Task: estimate the r²SCAN result for Al8Zr2N9 in P3m1, #156.
Answer: calculated energy band gap 0.00 eV

Task: estimate the r²SCAN result for Y2Pd3Ge4 in Cmcm, #63 (no spin).
Answer: calculated energy band gap 0.00 eV

Task: estimate the HSE06 result for WMo2Se4S2 in P3m1, #156.
Answer: calculated energy band gap 0.92 eV

Q: What does HSE06 give for CaMnCdP2 in P21/m, #11?
A: The calculated energy band gap is 1.37 eV.

Q: What does HSE06 give for KH4ClF4 in C2, #5?
A: The calculated energy band gap is 7.79 eV.

Q: What does r²SCAN give for RaBe3O4 in P-62c, #190?
A: The calculated energy band gap is 4.22 eV.

Task: estimate the G0W0 with spin-orbit coupling result for cesium acetylide (Cs2C2) in Immm, #71.
Answer: calculated energy band gap 5.01 eV

Q: What does HSE06 give for magnesium cyanamide (MgCN2) in R3m, #160?
A: The calculated energy band gap is 5.04 eV.